Simulation summary

r²SCAN ΔSCF on r²SCAN+rVV10 geometries predicts that a Ti atom (bonded to 4 Br, and to N of the surface) of intact adsorbed TiBr4 on β-Si3N4(0001) termination carrying 6.0 NH2 + 6.0 NH per nm² (at a coverage of 0.67/nm²) (remark: not checked against measurements; less sure for a transition metal in a compound) has an initial-state Ti 2p3/2 chemical shift referenced to Ti bonded to 4 Br atoms in the free TiBr4 molecule of -1.20 eV.
r²SCAN ΔSCF on r²SCAN+rVV10 geometries gives a surface Ti atom (bonded to 5 N, and to N of the adsorbate; 0.1 Å below the adsorbate-free surface's top heavy atom; one of 2 alike) beside intact adsorbed N2H4 on pristine TiN (100) facet (at a coverage of 0.86/nm²) (remark: its lab check passed, but had no case like this) an initial-state term of ΔEB(Ti 2p3/2) relative to the substrate line of 0.23 eV.